DFT results

1. C14H20AuF12N2O2 (#13): r²SCAN+D3(BJ) mean distance from the Au site to its 4 nearest neighbours 2.177 Å